First-principles data

The band of the Ge-H stretch of GeH bonded to Ge and Si (one mode per cell) at the reacting site after the step GeH3* → GeH* + H2(g) (at the two atoms of one dimer (Ge-GeH3 and Ge-H)) on otherwise H-covered Si(001)-2×1 (2.4 nm² cell) was studied in rev-vdW-DF2 (remark: not checked against measurements; the product may have lower forms), where its out-of-plane IR intensity per cell equals 13 km/mol.